First-principles data

formula; symmetry; theory; bulk modulus B_0 [GPa]
BaGe2P2; P4_2mc; r2SCAN; 54